{"formula": "rock salt HfC", "sg": "Fm-3m", "case": "vanadium dissolved at low concentration", "xc": "DFT (r2SCAN)", "heat of solution of V on Hf's site [eV]": -0.15, "heat of solution of V on Hf's site at saturation [eV]": 1.06, "change of volume by one atom of V on Hf's site [Å³]": -6.9, "binding energy of V on Hf's site with a vacancy [eV]": 0.48}